Calculated properties

MS-PBEl predicts that K2UO4 (potassium monouranate) (space group Cmmm, #65) has a calculated direct band gap of 2.249 eV.

TM predicts that Ti6O (space group P-31m) has an electronic density of states near the Fermi level (within about 0.2 eV) of 0.721 states/eV per atom.

PET-OMat-S (machine-learned potential) gives ordered Rb0.5Na0.5PbSb (space group P3m1, #156) a GH of 8.71 GPa, a Hill Young's modulus EH of 22.22 GPa, an elastic constant C11 of 31.25 GPa, an elastic constant C12 of 9.44 GPa, an elastic constant C13 of 12.48 GPa and an elastic constant C33 of 19.62 GPa.

PBEsol gives FePd2Al3 (space group P4/mmm, #123) (remark: without LO-TO splitting) an ω_max(Γ) of 362 cm^-1.

HSE06 predicts that Zn2Ge3 (space group C2/m) has an average volume per atom of 17.9 A^3/atom.

HSE06 gives Tl2Ni3Se4 (space group Fmmm, #69) a calculated band gap of 0.93 eV.

rev-vdW-DF2 gives HfTiSnS6 (space group R-3, #148) (+2.25% uniaxial strain along [11-20]) an average volume per atom of 21.8 A^3/atom.

PBEsol gives AlSe (aluminium monoselenide) (space group Fm-3m, #225) an average volume per atom of 19.7 A^3/atom.